Simulation summary

With r2SCAN+rVV10, we obtain for TaMo4S10 (P1) a states at Fermi level with spin-orbit coupling of 0.21 per eV per atom. Calculations on BaGd2Se4 (Pnma) with r2SCAN+rVV10 yield a formation energy of -2.3 eV/atom. With DFT (r2SCAN), we obtain for MoFe4Ir (F-43m) a net magnetic moment of 1.5 μB/atom. With r2SCAN+rVV10, we obtain for Pb2SnGeS5 (Cmc21) a mean Bader basin volume (Pb) of 23.5 Å³, a mean Bader basin volume (Sn) of 23.5 Å³, a mean Bader basin volume (Ge) of 13.4 Å³ and a mean Bader basin volume (S) of 27.1 Å³. With DFT (r2SCAN), we obtain for ZnSnF6 (Fm-3m) a r2SCAN gap without the coupling of 4.38 eV. With DFT (r2SCAN), we obtain for Y2Co5Ga4 (Fmmm) a mean Bader charge (Y) of 1.73 e, a mean Bader charge (Co) of -0.51 e and a mean Bader charge (Ga) of -0.23 e. With DFT (r2SCAN), we obtain for Ti2IrZn (Cmcm) a states at the Fermi level of 0.80 per eV per atom. With r2SCAN+U, we obtain for K2Co3V2O8(OH)2 (C2/m) a bulk over shear modulus of 2.20, a longitudinal sound speed of 5.46 km/s, a transverse sound speed of 2.91 km/s, a mean sound speed of 3.25 km/s, a Debye temperature of 422 K and a minimum lattice thermal conductivity of 1.2 W/(m K). Calculations on CsAsCl6 (C2/c) with r2SCAN+rVV10 yield an energy above hull of 0.0 meV/atom, a cohesive energy of 2.62 eV/atom and a density of 3.19 g/cm³. With DFT (r2SCAN), we obtain for Y4Pd3Sn (Pmm2) a resistivity times mean free path along worst axis of 52.1 ×10⁻¹⁶ Ω m². Calculations on Te2Se (P-3m1) with r2SCAN+rVV10 yield a density of 6.53 g/cm³. Calculations on CuCrZrS4 (Imma) with DFT (r2SCAN) yield a mean electron effective mass of 0.31 m_e. Calculations on NaTlTcBr6 (P-31c) with r2SCAN+rVV10 shifted to the HSE06 gap yield a refractive index at 589 nm (across c) of 2.52 and a refractive index at 589 nm (along c) of 2.58. With DFT (r2SCAN), we obtain for CaPdAgZn (R3m) a mean Bader basin volume (Ca) of 14.7 Å³, a mean Bader basin volume (Pd) of 25.4 Å³, a mean Bader basin volume (Ag) of 24.9 Å³ and a mean Bader basin volume (Zn) of 17.6 Å³. Calculations on Pd2Pt9Cu (P4/mmm) with DFT (r2SCAN) yield a magnetisation of 0.042 T and a spin polarisation at Fermi level of -11 %. Calculations on Pd9In2Bi (P4/mmm) with DFT (r2SCAN) yield an absorption of a small sphere in water (400 to 700 nm) of 14 μm²/μm³ and an absorption of a small sphere in water (700 to 1350 nm) of 3.1 μm²/μm³. With DFT (r2SCAN), we obtain for alpha-FeP4 (P21/c) an electron mass (along b) of 0.56 m_e, an electron mass (at 33° from the normal to the ab plane) of 0.75 m_e and an electron mass (at 33° from a) of 1.7 m_e. Calculations on YInSn (Cmcm) with DFT (r2SCAN) yield a states at Fermi level with spin-orbit coupling of 0.53 per eV per atom. Calculations on Ir2CrAl (I4/mmm) with DFT (r2SCAN) yield a shear modulus of 135 GPa, a Young's modulus of 343 GPa, a Poisson ratio of 0.27, a density of 14.1 g/cm³, a hydrostatic bulk modulus of 251 GPa and a universal anisotropy index of 0.60. With DFT (r2SCAN), we obtain for Rb2Be3Se4 (Ibam) a mean electron effective mass of 0.47 m_e. Calculations on CsReO2Cl4 (P21/c) with r2SCAN shifted to the HSE06 gap yield a refractive index at long wavelengths of 1.94, an electronic permittivity of 3.77, a refractive index at 589 nm of 2.07, a birefringence at long wavelengths of 0.073, a birefringence at 589 nm of 0.089 and an onset of direct absorption at 1 per μm of 2.67 eV. With r2SCAN+rVV10, we obtain for C12H13NO2 (P21) a formation energy of -0.1 eV/atom. With DFT (r2SCAN), we obtain for Ca2AuZn (P21/m) a states at the Fermi level of 0.67 per eV per atom. With DFT (r2SCAN), we obtain for Cu14ZnSi (Amm2) a resistivity times mean free path along worst axis of 10.8 ×10⁻¹⁶ Ω m². Calculations on AgS2Cl (C2/m) with r2SCAN+rVV10 yield a formation energy of -0.3 eV/atom. With DFT (r2SCAN), we obtain for Nb6MoRh (I4/mmm) an absorption of a small sphere in water (400 to 700 nm) of 11 μm²/μm³ and an absorption of a small sphere in water (700 to 1350 nm) of 3.1 μm²/μm³. Calculations on Ba6PtRu2O12Cl2 (P-3m1) with DFT (r2SCAN) yield a mean Bader basin volume (Ba) of 24.6 Å³, a mean Bader basin volume (Pt) of 12.2 Å³, a mean Bader basin volume (Ru) of 10.0 Å³, a mean Bader basin volume (O) of 13.8 Å³ and a mean Bader basin volume (Cl) of 37.6 Å³. With DFT (r2SCAN), we obtain for Y3Pd2PtSn3 (P-62m) a wavelength (dip in reflectance) of 470 nm and a reflectance (dip in reflectance) of 43 %. With DFT (r2SCAN), we obtain for ScHfFe2 (Fm-3m) a log moment slope with log volume of 1.91 and a hydrostatic bulk modulus of 103 GPa. Calculations on Cd2At3Br (Pmm2) with r2SCAN shifted to the HSE06 gap + spin-orbit coupling yield a refractive index at 589 nm (along a) of 2.37, a refractive index at 589 nm (along b) of 2.64 and a refractive index at 589 nm (along c) of 2.63. With DFT (r2SCAN), we obtain for VH2 (I4/mmm) a width of hyperbolic range of 0.00 eV and a mean interband ε2 from 800 to 2500 nm of 5.4. With DFT (r2SCAN), we obtain for Sr8Mg (I4/mmm) a permittivity at 633 nm (ε1) of -8.7 and a permittivity at 633 nm (ε2) of 6.3.